Computed values

| Compound | Space group | Theory | Remark | Result |
|---|---|---|---|---|
| BaH<sub>2</sub>SiP<sub>4</sub>O<sub>14</sub> | #2 | r²SCAN | - | upper limit of the phonon spectrum 2862 cm⁻¹; highest longitudinal-optic mode frequency at the Brillouin zone centre 2834 cm⁻¹; first moment of the normalized phonon density of states 631 cm⁻¹; Debye characteristic temperature from the first moment of the phonon spectrum 1210 K; largest frequency gap in the phonon band structure 1441 cm⁻¹; ZPVE 117.3 meV/atom |
| RuPt<sub>3</sub>Ba<sub>2</sub>O<sub>12</sub> | #166 | r²SCAN | has imaginary modes; may be too low, without LO-TO splitting | upper limit of the phonon spectrum 832 cm⁻¹ |